Computed values

Q: What does r2SCAN meta-GGA give for O interstitial defect in the vicinity of the orthorhombic Hf0.5Zr0.5O2(100)/a-SiO2 interface (z = 4.4 Å into a-SiO2 (z = 0 at interface 1), nearest bonded atoms 2 Si at q = 0 and 2 Si at q = -2) (remark: one site in one model; shallow levels aren't counted; the defect moves or rebonds away from this site; its depth differs with its charge)?
A: The stable charge with the Fermi level at the VBM of orthorhombic Hf0.5Zr0.5O2 is 0.00 e and the stable charge with the Fermi level at the CBM of orthorhombic Hf0.5Zr0.5O2 is -2 e.